Calculated properties

Formula & Symmetry & Case & Theory & CBM effective mass [m_e] \\
\hline
ordered Ge$_{0.5}$Si$_{0.5}$O$_{2}$ & C2/m & under 6 GPa pressure & vdW-DF-cx & 0.39 \\